- Sn2ZrS6, atomically thin sheet: r2SCAN lattice constant a 3.671 Å, lattice constant b 19.21 Å, height between the outermost atoms 2.942 Å
- WMoGe2Si2 (space group Cm), neutral Ge-on-Si antisite (next to 5 Ge, 2 Mo and 3 W), 36-atom cell: PBE density of states within about 0.4 eV of the Fermi level 0.199 states/eV per atom